* Al2InGaO6 [R3]: DFT (PBEsol) volume 10 Å³ per atom
* zirconium disulfide, Se$_{\mathrm{S}}$ in a sheet, 1 out of 24: DFT (PBEsol) electron affinity 5.3 eV
* HfNb3O8 [R-3m], neutral Nb vacancy (site 2 of 2), 36-atom cell: RPBE (remark: doubtful: the average over energy may be far from the value at the Fermi level itself, and can even change the other way) density of states within about 0.4 eV of the Fermi level 0.422 states/eV per atom
* TaNbW$_{2}$Se$_{8}$ [No. 25], O$_{\mathrm{i}}^{0}$, 24 atoms per supercell, pure elements as reference: DFT (PBE) (remark: doubtful: it includes the strain energy of another functional's geometry) defect formation energy -0.8 eV
* GaAl$_{3}$N$_{3}$P [No. 156]: DFT (PBE) density of states within about 0.4 eV of the Fermi level 0.063 states/eV per atom
* TaTi$_{3}$ [No. 225]: DFT (PBE) density of states within about 0.4 eV of the Fermi level 1.912 states/eV per atom, spin polarisation near the Fermi level 4.63 %, largest spin moment on one atom 0.456 μB
* silver diphosphide [No. 14]: rSCAN calculated widest gap near the Fermi level 0.887 eV, calculated gap between filled and empty levels 0.887 eV
* HfNI [R-3m]: DFT (PBE) calculated smallest direct gap 2.166 eV
* Ge2SSe3 [C2]: DFT (PBEsol) calculated widest gap near the Fermi level 1.751 eV, calculated gap between filled and empty levels 1.751 eV
* manganese phosphide, (001)-oriented film, thickness t ≈ 9 Å: LDA (VWN) (remark: doubtful: a missing or small moment may come from starting with too little spin, or none) density of states within about 0.2 eV of the Fermi level 1.281 states/eV per atom
* TiW$_{2}$ (1 0 0) [No. 69], d$_{slab}$ = 7.9 Å: DFT (PBEsol) (remark: doubtful: it includes the strain energy of another functional's geometry) surface energy 3.3 J/m²
* Pb$_{2}$SnBr$_{2}$I$_{4}$ [No. 156], I$_{\mathrm{Br}}^{0}$ (next to 3 Sn), 36 atoms per supercell: HSEsol calculated widest gap near the Fermi level 2.625 eV, calculated gap between filled and empty levels 2.625 eV
* L1₂-ordered AgPt$_{3}$: DFT (PBE) elastic Debye temperature 245.6 K
* VSnH (11$\bar{2}$0) [No. 187], d$_{slab}$ = 6.5 Å: MACE-MPA-0 (machine-learned potential) surface energy 1.0 J/m²
* Hf2ZrTi2N5 [C2/m], neutral N vacancy (next to 3 Hf, 2 Ti and 1 Zr), 30-atom cell, from the pure elements: r2SCAN meta-GGA (remark: doubtful) defect formation energy 3.5 eV
* Nb2WCN2 [P3m1], P substituting for C, 1 in 4: PET-MAD-S 1.6 (machine-learned potential) substitution energy 1.2 eV
* Ge$_{2}$SnN$_{4}$ [No. 160]: PET-OMat-S (machine-learned potential) elastic Debye temperature 623.4 K
* AuLiGa [F-43m], (110) surface, 10.6 Å film: DFT (PBEsol) calculated band gap 0.0 eV
* ordered Hf$_{0.5}$Zr$_{0.5}$Se$_{2}$ [No. 119]: TPSS calculated gap between filled and empty levels 0.000 eV
* ferric oxide (0001) [No. 167], d$_{slab}$ = 4.4 Å: HSEsol net moment 1.2 μB per atom
* Ga$_{2}$AlAs$_{3}$ [No. 9]: r2SCAN meta-GGA volume 23 Å³ per atom
* Hg4ZnSeTe4 [R3m], (11-20) surface, 6.7 Å film: DFT (PBEsol) calculated smallest direct gap 0.847 eV
* Al$_{3}$InP$_{2}$Sb$_{2}$ (0 1 0) [No. 8], d$_{slab}$ = 10.6 Å: r2SCAN meta-GGA electron affinity 4.3 eV
* hexagonal close-packed palladium (0001), d$_{slab}$ = 11.4 Å: r2SCAN meta-GGA (remark: doubtful: it includes the strain energy of another functional's geometry) surface energy 1.4 J/m² [expt.: Pd (fcc, Fm-3m): mean surface energy 2.1 J/m²]